compound & system & theory & remark & result \\
\hline
amorphous Ge18Te47S35 & - & r2SCAN+rVV10 & a learned potential made the glass & mass per unit volume 4.428 g cm⁻³; Young's modulus of elasticity 19.757 GPa; average atomic coordination 2.397; mean bond length 2.471 angstrom; energy of formation ΔEf -0.085 eV per atom \\
tungsten-nickel-boron-phosphorus glass (33 at.% W, 25 at.% Ni, 17 at.% B and 25 at.% P) & - & r2SCAN meta-GGA & a learned potential made the glass; this method failed its lab check & total thermal conductivity κ_tot at 100 K 1.44 W m-1 K-1; total thermal conductivity κ_tot at 150 K 2.03 W m-1 K-1; total thermal conductivity κ_tot at 200 K 2.61 W m-1 K-1; total thermal conductivity κ_tot at 250 K 3.18 W m-1 K-1; total thermal conductivity κ_tot at 400 K 4.94 W m-1 K-1; total thermal conductivity κ_tot at 500 K 6.15 W m-1 K-1 \\
amorphous La50Nb19Hf17Bi14 oxide & - & r2SCAN+rVV10 & a learned potential made the glass; this method failed its lab check; its conductivities tend to be low & κAF(600 K) 0.782 W m-1 K-1 \\
Si₃₀.₃Mg₁₃.₆O₂₀.₂N₃₅.₉ glass & - & r2SCAN+rVV10 & a learned potential made the glass; this method failed its lab check; its conductivities tend to be low & κAF(100 K) 0.499 W m-1 K-1; κAF(150 K) 0.778 W m-1 K-1; κAF(200 K) 0.983 W m-1 K-1; κAF(250 K) 1.13 W m-1 K-1; κAF(400 K) 1.39 W m-1 K-1; κAF(500 K) 1.47 W m-1 K-1 \\
Si-La-Mg-K-O glass (cation ratio Si:La:Mg:K = 56:30:8:6) & - & r2SCAN+rVV10 & a learned potential made the glass & phonon heat capacity Cv(100 K) in the harmonic approximation 0.222 J/(g K); phonon heat capacity Cv(150 K) in the harmonic approximation 0.323 J/(g K); phonon heat capacity Cv(200 K) in the harmonic approximation 0.401 J/(g K); phonon heat capacity Cv(250 K) in the harmonic approximation 0.463 J/(g K); phonon heat capacity Cv(300 K) in the harmonic approximation 0.513 J/(g K); phonon heat capacity Cv(400 K) in the harmonic approximation 0.585 J/(g K) \\
amorphous SrTiO3 & H on O's site & HSE06 hybrid DFT & this method missed its lab check; a learned potential made the glass; only 2 of 6 sites gave a value & σ[ε_vert(+1→0) − E_VBM] over sites 0.02 eV \\
Sn-Si-Zn-O glass (cation ratio Sn:Si:Zn = 66:27:7) & - & r2SCAN+rVV10 & a learned potential made the glass; this method failed its lab check; its conductivities tend to be low & Allen–Feldman thermal conductivity κAF at 300 K 0.647 W m-1 K-1; thermal diffusivity (300 K) 0.288 mm²/s \\
Al-doped TiO₂ glass (12 cation % Al) & - & r2SCAN+rVV10 & a learned potential made the glass & ⟨Z*⟩ of Al 3.34 e; ⟨Z*⟩ of O -2.57 e; ⟨Z*⟩ of Ti 5.20 e \\